Calculated properties

| Formula | Space group | System | Functional | Remark | Result |
|---|---|---|---|---|---|
| Cu3 Sb1 Zn2 | P-3m1 | - | r2SCAN | - | mass density 8.182 g/cm3; average nearest-neighbor distance 2.531 Å; a-axis lattice constant 4.152 Å; unit cell dimension c 6.023 Å; average first-shell bond length around the Cu site 2.889 Å |
| Cd1 Cu2 Ru2 Zn3 | Fmmm | +2% biaxial strain parallel to (001) | SevenNet-0 (machine-learned potential) | - | volume 14 Å³/atom |
| In4AsSb3 | Pmm2 | +2% biaxial strain in the (001) plane | PBEsol | doubtful: differences from other cells or methods may come from unequal k-meshes, smearings or other settings | lowest zone-center optical phonon frequency (negative if imaginary) 36.97 cm⁻¹ |
| As4 B2 Ga3 N1 | R3m | - | HSE06 | - | ΔH_f 0.0 eV per atom |
| SrSi2-type barium silicide | - | +2.4% biaxial strain in (001), no Poisson relaxation | SOGGA | - | elastic strain energy 10.97 meV/atom; ⟨σ_∥⟩ (tension positive) 2.930 GPa |
| Ga2 S1 Sb1 | C2/m | - | HISS | - | volume 20 Å³/atom |
| Ag1 Ni1 Ru2 | P4mm | - | r2SCAN | - | calculated band-gap energy 0.0 eV |
| Au1 Ba1 Mg2 Pt1 | I4mm | - | HSE06 | - | volume 24 Å³/atom |
| As2 B5 P2 Sb1 | R3m | - | PBEsol | - | B_0 140 GPa |
| Ba2SrCaAg | P4/mmm | - | PBEsol | - | calculated band-gap energy 0.0 eV |
| O2 Pd1 Rh1 | R-3m | - | r2SCAN | - | electronic DOS in a window of about ±0.2 eV centered on the Fermi energy 0.145 states/eV per atom |
| Cu2 Ga2 Hf1 Ir2 Ti1 | P-4m2 | - | r2SCAN | - | calculated band-gap energy 0.0 eV |
| Al3 Ga2 In1 Sb6 | P3m1 | +1% biaxial strain parallel to (11-20) | HSE06 | - | calculated band-gap energy 0.6 eV |
| Al3 Ga5 Sb8 | R3m | - | r2SCAN | - | a-axis lattice constant 4.351 Å; unit cell dimension c 85.13 Å; mass density 5.010 g/cm3; average nearest-neighbor distance 2.660 Å |
| Cl3 Li1 | R-3m | - | HSE06 | - | calculated band-gap energy 3.4 eV |
| Mo1 Te4 Ti1 | Pmmn | lattice parameters set to ZrMoTe4 values | rVV10 | without LO-TO splitting | highest-frequency Γ mode without LO–TO splitting 248 cm⁻¹ |
| F1 Li2 O2 Sc1 | P-3m1 | - | RPA@r2SCAN | - | ΔH_f -3.2 eV per atom |
| Mg1 Na2 Se4 Sn1 | I-4 | - | r2SCAN+D3(BJ)-ATM | - | volume 29 Å³/atom |
| NbPt2 | I4/mmm | - | GAM | - | electronic DOS in a window of about ±0.2 eV centered on the Fermi energy 0.601 states/eV per atom; mean carrier speed at the Fermi energy 3.874 10⁵ m/s; directionally averaged bare plasma frequency 4.265 eV; Drude ħω_p (ab-plane component) 4.291 eV; unscreened plasma frequency along c 4.213 eV; ρ_0λ averaged over transport directions 13.07 10⁻¹⁶ Ω m² |
| Ge3 Si6 Sn1 | Imm2 | +3% biaxial strain parallel to (100) | r2SCAN | - | a-axis lattice constant 3.921 Å; lattice parameter b 4.085 Å; unit cell dimension c 28.98 Å; mass density 3.614 g/cm3; average nearest-neighbor distance 2.440 Å; distance from germanium to the closest atom in its first coordination shell 2.425 Å |
| Au2 Si2 Sr1 | I4/mmm | - | r2SCAN | - | electronic DOS in a window of about ±0.2 eV centered on the Fermi energy 0.292 states/eV per atom; directionally averaged bare plasma frequency 5.647 eV; Drude ħω_p (ab-plane component) 5.379 eV; unscreened plasma frequency along c 6.147 eV; ρ_0λ averaged over transport directions 14.40 10⁻¹⁶ Ω m²; ρ_0λ within the basal plane 15.85 10⁻¹⁶ Ω m² |
| Co1 F6 Pb1 | R-3 | - | PBEsol | - | B_0 9 GPa |
| Sn3PO4F3 | R3 | - | PBEsol | - | ΔH_f -2.1 eV per atom |
| ZnSnS3 | R-3 | - | HSE06+D3(BJ) | - | lowest zone-center optical phonon frequency (negative if imaginary) 59.29 cm⁻¹ |
| Hf1 Mo1 N3 Zr1 | P-6m2 | - | r2SCAN | doubtful | intrinsic resistivity at 300 K 184 μΩ·cm |
| Al2 As1 In2 P3 | P-4m2 | ε_[110] = +3%, uniaxial | GFN1-xTB (tight binding) | - | elastic strain energy 3.595 meV/atom; uniaxial tensile stress (negative in compression) 1.675 GPa |
| As2 Ga1 In3 P2 | Amm2 | - | AM05 | - | volume 26 Å³/atom |
| O8 Ti1 Zr3 | P-43m | -1.6% biaxial strain parallel to (001) | rigid-ion Morse (force field) | - | volume 11 Å³/atom |
| CdSc3N | Pm-3m | - | BLYP | - | ΔH_f -1.0 eV per atom |
| MgNiZn | Imma | on the lattice of MgIrZn | HSE06 | - | calculated band-gap energy 0.0 eV |
| Hg3 Mg1 S4 | P-43m | - | r2SCAN | without LO-TO splitting | highest-frequency Γ mode without LO–TO splitting 330 cm⁻¹ |
| TiMo2 | Cmmm | - | PET-OMat-S (machine-learned potential) | without LO-TO splitting | highest-frequency Γ mode without LO–TO splitting 271 cm⁻¹ |